Computed values

Q: What does LDA give for cubic Ta$_{2}$NbPt (No. 225)?
A: The bulk modulus is 246 GPa.